Calculated properties

* monoclinic AuPTe₂ (Pm): rev-vdW-DF2 bulk modulus 23 GPa
* YNiO2 (P4/mmm), on the lattice of LaNiO2: DFT-HSE06 (remark: doubtful) bulk modulus 97 GPa
* orthorhombic TlGaMn₄ (Cmmm): SevenNet-l3i5 (machine-learned potential) (remark: doubtful: it relaxed to a cell whose proportions differ from the given one's by over 8%) bulk modulus 110 GPa
* rhombohedral LaH₂I (R3̄m): rev-vdW-DF2 bulk modulus 32 GPa